DFT results

According to r²SCAN+U with the gap of HSE06, with independent particles, ordered NiTa0.25Nb0.75SbO6 (P1) has an extinction coefficient k of the film at 193 nm of 1.02 and a thin-film refractive index (n) at λ = 193 nm of 2.34. According to r²SCAN, with independent particles, HfIr6InB (P4/nmm) has an extinction coefficient k of the film at 193 nm of 2.13, a thin-film refractive index (n) at λ = 193 nm of 1.95 and an absorber thickness for OD = 3 at λ = 193 nm of 50 nm. At the r²SCAN, with independent particles level, LaAsO (C2/m) shows an extinction coefficient k of the film at 193 nm of 1.63, a thin-film refractive index (n) at λ = 193 nm of 1.97 and an absorber thickness for OD = 3 at λ = 193 nm of 65 nm. At the r²SCAN, with independent particles level, MgTaN2 (I4_1/amd) shows an extinction coefficient k of the film at 193 nm of 1.43 and a thin-film refractive index (n) at λ = 193 nm of 2.41. According to r²SCAN, with independent particles, HfCuSi (I4/mmm) has an extinction coefficient k of the film at 193 nm of 2.29, a thin-film refractive index (n) at λ = 193 nm of 2.01 and an absorber thickness for OD = 3 at λ = 193 nm of 46 nm. At the r²SCAN with the gap of HSE06, with independent particles level, TlGa4Al3I16 (P1) shows an extinction coefficient k of the film at 193 nm of 1.18 and a thin-film refractive index (n) at λ = 193 nm of 2.00. At the r²SCAN with the gap of HSE06, with independent particles level, CaMgZn4N4 (P-3m1) shows an extinction coefficient k of the film at 193 nm of 1.34 and a thin-film refractive index (n) at λ = 193 nm of 2.27. According to r²SCAN, with independent particles, TiTaB2 (Amm2) has an extinction coefficient k of the film at 193 nm of 2.13, a thin-film refractive index (n) at λ = 193 nm of 2.10 and an absorber thickness for OD = 3 at λ = 193 nm of 49 nm.